Crystal	System	Theory	Remark	Result
amorphous Al2O3 with 7.2 OH per nm²	C atom (in C12H33HfN4; bonded to 3 H and C; 1.1 Å above the adsorbate-free surface's top heavy atom) of reacted Hf(NEtMe)4 (turned into C12H33HfN4 (with H from the slab, on O)), coverage 0.45 per nm²	r²SCAN on r²SCAN+rVV10 geometries	one small patch, and a learned potential made the glass; the surface is metastable, as it has a lower form; other products may be lower	Q_Bader of C (ground state) 0.01 e; C Bader charge (core-hole state, incl. hole charge) -1.13 e; screening electrons gained by the adsorbate with the core hole (Bader count, which overstates charge transfer) 0.07
adsorbate-free Ir (111) facet	C atom (in C10H8Ru; bonded to 2 C and Ru, and to Ir of the surface; one of 2 alike) of reacted RuCp2 (split into C10H8Ru (on Ir) and 2 × H (on Ir)), coverage 0.98 × 10¹⁴ cm⁻²	r²SCAN on r²SCAN+rVV10 geometries	other products may be lower	Q_Bader of C (ground state) -0.18 e; C Bader charge (core-hole state, incl. hole charge) -1.07 e; screening electrons gained by the adsorbate with the core hole (Bader count, which overstates charge transfer) 0.92
silanol-terminated SiO₂ (α-cristobalite, (101) face) with 4.9 single ≡Si–OH sites per nm²	C atom (in C6H19HfN4; bonded to 2 H, N and C; one of 2 alike) of the adsorbed product of the step O-Hf(NEtMe)3* + N2H4 → O-Hf(NEtMe)2(NHNH2)* + HNEtMe (earlier: Hf(NEtMe)4 binds at O-H and loses NEtMe as HNEtMe), coverage 0.61 × 10¹⁴ cm⁻²	r²SCAN on r²SCAN+rVV10 geometries	the product may have lower forms	Q_Bader of C (ground state) 0.41 e; C Bader charge (core-hole state, incl. hole charge) -0.74 e; screening electrons gained by the adsorbate with the core hole (Bader count, which overstates charge transfer) 0.08; range (max − min) of C 1s shifts over like atoms in the initial-state approximation 0.07 eV
hydroxylated monoclinic HfO2(-111), with 2.3 terminal OH and 2.3 bridging OH per nm²	C atom (bonded to O and 2 C) of intact adsorbed hexafluoroacetylacetone (enol), coverage 0.76 per nm²	r²SCAN on r²SCAN+rVV10 geometries	at best metastable, as a reacted form is lower; a bond of the surface opens	Q_Bader of C (ground state) 0.61 e; C Bader charge (core-hole state, incl. hole charge) -0.42 e; screening electrons gained by the adsorbate with the core hole (Bader count, which overstates charge transfer) 0.21
Ru(0001), with a quarter layer of O in hcp hollows (2×2)	C atom (bonded to 2 H and 2 C) of intact adsorbed EtCOOH, coverage 0.99 per nm²	r²SCAN on r²SCAN+rVV10 geometries	the hole is probably overscreened in this small cell	C Bader charge (core-hole state, incl. hole charge) -1.06 e; screening electrons gained by the adsorbate with the core hole (Bader count, which overstates charge transfer) 0.40
bare β-Si3N4(0001)	C atom (in C3H9Si; bonded to 3 H and Si; C-Si 1.86 Å) of the adsorbed product of the step SiMe3(NMe2) → SiMe3* + NMe2*, coverage 0.67 per nm²	r²SCAN on r²SCAN+rVV10 geometries	the surface is metastable, as it has a lower form; the product may have lower forms	Q_Bader of C (ground state) -0.77 e; C Bader charge (core-hole state, incl. hole charge) -1.41 e; screening electrons gained by the adsorbate with the core hole (Bader count, which overstates charge transfer) 0.16
adsorbate-free Mo (110) facet	C atom (in C2H5; bonded to 2 H and C, and to 3 Mo of the surface; one of 2 alike) of the adsorbed product of the step ZnEt* → Zn* + Et* (earlier: ZnEt2 dissociates at its bond to Et), coverage 0.89 × 10¹⁴ cm⁻²	r²SCAN on r²SCAN+rVV10 geometries	the product may have lower forms	Q_Bader of C (ground state) -0.48 e; C Bader charge (core-hole state, incl. hole charge) -1.23 e; screening electrons gained by the adsorbate with the core hole (Bader count, which overstates charge transfer) 0.66; range (max − min) of C 1s shifts over like atoms in the initial-state approximation 0.12 eV
bare (010) surface of NiSi (space group Pnma, b < a and b < c)	C atom (bonded to O, and to Ni of the surface) of intact adsorbed CO, coverage 0.89 × 10¹⁴ cm⁻²	r²SCAN on r²SCAN+rVV10 geometries	the thin slab distorts; the surface is metastable, as it has a lower form	Q_Bader of C (ground state) 0.97 e; C Bader charge (core-hole state, incl. hole charge) 0.31 e; screening electrons gained by the adsorbate with the core hole (Bader count, which overstates charge transfer) 1.06
adsorbate-free W (110) facet	C atom (in C4F3; bonded to F and C, and to 3 W of the surface) of reacted hexafluorobutadiene (split into 3 × F (on W) and C4F3 (on W)), coverage 0.88 × 10¹⁴ cm⁻²	r²SCAN on r²SCAN+rVV10 geometries	other products may be lower	Q_Bader of C (ground state) 0.05 e; C Bader charge (core-hole state, incl. hole charge) -0.60 e; screening electrons gained by the adsorbate with the core hole (Bader count, which overstates charge transfer) 0.97
bare Rh(111)	C atom (in C4H10AlO; bonded to H, O and 2 C) of reacted AlMe2(OiPr) (split into C4H10AlO (on Rh) and CH3 (on Rh)), coverage 1.01 per nm²	r²SCAN on r²SCAN+rVV10 geometries	other products may be lower	Q_Bader of C (ground state) 0.51 e; C Bader charge (core-hole state, incl. hole charge) -0.56 e; screening electrons gained by the adsorbate with the core hole (Bader count, which overstates charge transfer) 0.50
bare TiN (100) substrate	C atom (bonded to 3 H and Ga, and to Ti of the surface) of intact adsorbed GaMe3, coverage 0.86 × 10¹⁴ cm⁻²	r²SCAN on r²SCAN+rVV10 geometries	the hole is probably overscreened in this small cell	C Bader charge (core-hole state, incl. hole charge) -1.28 e; screening electrons gained by the adsorbate with the core hole (Bader count, which overstates charge transfer) 0.39
clean amorphous InGaZnO₄	C atom (bonded to 2 H, C and Al, and to Zn of the surface) of intact adsorbed AlEt3, coverage 0.86 × 10¹⁴ cm⁻²	r²SCAN on r²SCAN+rVV10 geometries	one small patch, and a learned potential made the glass; at best metastable, as a reacted form is lower	Q_Bader of C (ground state) -0.50 e; C Bader charge (core-hole state, incl. hole charge) -1.24 e; screening electrons gained by the adsorbate with the core hole (Bader count, which overstates charge transfer) 0.29
Si(100)-2×1 surface saturated with H–Si–Si–NH₂ dimers, all oriented the same way within a row	C atom (in C2H4O2; bonded to 2 O and C, and to Si of the surface) of reacted acetic acid (inserted into a surface Si-Si bond), coverage 0.85 × 10¹⁴ cm⁻²	r²SCAN on r²SCAN+rVV10 geometries	other products may be lower	Q_Bader of C (ground state) 0.46 e; C Bader charge (core-hole state, incl. hole charge) -0.27 e; screening electrons gained by the adsorbate with the core hole (Bader count, which overstates charge transfer) 0.38
adsorbate-free Cu (111) facet	C atom (bonded to 2 H, O and C) of intact adsorbed EtOH, coverage 1.14 × 10¹⁴ cm⁻²	r²SCAN on r²SCAN+rVV10 geometries	-	Q_Bader of C (ground state) 0.47 e